Crystal; Symmetry; Case; Theory; Remark; Result; experiment
ordered Ta₂Mo₀.₅W₀.₅Co; P4/mmm; superlattice with 1/1 periodicity; revTPSS; -; "density of states within about 0.4 eV of the Fermi level 0.604 states/eV per atom; spin polarisation near the Fermi level 38.06 %; largest spin moment on one atom 1.187 μB"; -
MnPtPdNi; Pmmm; -; PET-OMat-S (machine-learned potential); -; volume 14 Å³ per atom; -
CsCl-type LiAg; Pm-3m; -; LDA; -; density of states within about 0.4 eV of the Fermi level 0.297 states/eV per atom; -
ordered GeS₁.₅Se₀.₅; P3m1; -; optB88-vdW; -; formation energy -0.3 eV per atom; -
ordered Sc₀.₅In₀.₅BN₂; P3m1; superlattice with 2/2 periodicity; PBEsol; -; "density 4.827 g/cm³; mean distance to the nearest neighbour 1.697 Å; lattice constant a 3.046 Å; lattice constant c 20.32 Å; mean distance from Sc to its 4 nearest neighbours 2.009 Å; mean distance from In to its 4 nearest neighbours 2.071 Å"; -
ordered Si₀.₇₅Sn₀.₂₅; P3m1; -; PBEsol; -; formation energy 0.1 eV per atom; -
CsNaS; P4/nmm; -; PBE; -; formation energy -1.1 eV per atom; -
ordered In₀.₅Ga₀.₂₅Al₀.₂₅As; P-4m2; -; r2SCAN; -; volume 26 Å³ per atom; -
ordered LaBr₁.₅Cl₁.₅; P-6; superlattice with 1/1 periodicity; MACE-MPA-0 (machine-learned potential); -; bulk modulus 28 GPa; -
SbNbC₂; -; two-dimensional structure, bilayer, 0° twist, Sb atop Nb; PBE+D3(BJ); -; work function 4.7 eV; -
rutile (titanium(IV) oxide); -; -; HSE06; -; theoretical band gap 3.3 eV; band gap 3.0 eV (rutile)
NaLiMgGeO₄; Cm; superlattice with 1/1 periodicity; SevenNet-0 (machine-learned potential); -; volume 10 Å³ per atom; -
RuSi₂; Fm-3m; -; PBE; doubtful: it includes the strain energy of another functional's geometry; formation energy -0.2 eV per atom; RuSi2 (phase not stated): formation enthalpy -16 kcal/mol (298 K)
WSeTe; -; two-dimensional structure, parallel-stacked bilayer with Te in the hollow position; HSE06@PBE; doubtful; ionization potential 5.4 eV; -
InLiO; P4/mmm; -; TPSS; doubtful: it includes the strain energy of another functional's geometry; formation energy -1.2 eV per atom; -
MnFe3Pt2Co2; Amm2; -; LDA; -; net magnetic moment 1.8 μB per atom; -